Calculated properties

Li$_{2}$Nb$_{2}$O$_{3}$Se$_{3}$ in #146 / SevenNet-l3i5 (machine-learned potential) (remark: without LO-TO splitting) / top zone-centre optical mode: 658 cm^-1
ZrRuN$_{2}$ in #123, constrained to the ZrCrN$_{2}$ lattice / MACE-MPA-0 (machine-learned potential) / Hill shear modulus: 78.51 GPa / polycrystalline Young's modulus (Hill): 219.3 GPa / single-crystal elastic constant C11: 446.5 GPa / single-crystal elastic constant C12: 323.1 GPa / single-crystal elastic constant C13: 265.5 GPa / single-crystal elastic constant C33: 600.6 GPa
Pd$_{3}$Ag$_{3}$Sn$_{2}$ in #25 / SevenNet-l3i5 (machine-learned potential) / E$_{f}$: -0.29 eV/atom
Ga$_{6}$PAs$_{2}$Sb$_{3}$ in #6, uniaxially strained by -0.75% along [001] / PET-MAD-S 1.6 (machine-learned potential) / average volume per atom: 25.1 Å³/atom